Sc2RuIr (space group Fm-3m)
functional: TM
mean density of states in a window of roughly ±0.2 eV centred on E_F: 0.467 states/eV per atom
mean Fermi velocity ⟨v_F⟩: 7.197 10⁵ m/s

Cd2HgZnTe4 (space group Pm), neutral Hg-on-Te antisite (next to 1 Cd, 1 Hg and 2 Zn), 32-atom cell, from the pure elements
functional: HSE06
remark: doubtful: it includes the strain energy of another functional's geometry
E_f: 2.4 eV

TiMoAl2 (space group Imm2), (010) surface, 6.3 Å film
functional: HSE06
work function φ: 4.3 eV

In2PSb (space group P1), neutral In vacancy (site 2 of 4), 32-atom cell, from the pure elements
functional: PBEsol
E_f: 2.3 eV

Sc3RhAu2 (space group P4/mmm)
functional: HSE06
remark: doubtful: it includes the strain energy of another functional's geometry
formation energy from the elements: -1.0 eV per atom

RbEuAsS3 (space group P21/c), Sr on the Rb site, 1 in 4
functional: HISS
theoretical E_LUMO − E_HOMO: 1.551 eV
total spin magnetic moment of the cell: 27 μB
maximum local spin moment: 6.944 μB

Ni4CuSe8 (space group F-43m)
functional: PBEsol
minimum optical phonon frequency ω_min at the Γ point (imaginary modes negative): 88.49 cm^-1

W, substitutional Ce, 1 in 32
functional: PBEsol
mean density of states in a window of roughly ±0.4 eV centred on E_F: 0.515 states/eV per atom

MnPt2Sn4 (space group R-3m)
functional: LDA
theoretical electronic band gap: 0.0 eV

MgS2 (space group Pa-3), (001) surface, 15.2 Å film
functional: HSE06
ionization energy: 6.2 eV

Y3Ru2Zn(110) surface (space group P4/mmm), 9.6 Å film
functional: HSE06
theoretical electronic band gap: 0.0 eV

ZrTaIr2(110) surface (space group P4/mmm), 8.4 Å film
functional: HSE12s
theoretical electronic band gap: 0.0 eV